Calculated properties

BiRbTe2 in R-3m / r2SCAN+rVV10 / elastic shear modulus: 17 GPa / E: 42 GPa
AsCaKO4 in R-3 / r2SCAN+rVV10 / elastic shear modulus: 23 GPa / E: 60 GPa
NiScSi in Pnma / r2SCAN+rVV10 / elastic shear modulus: 80 GPa / E: 203 GPa
AlNiZr in P-62m / r²SCAN / elastic shear modulus: 77 GPa / E: 198 GPa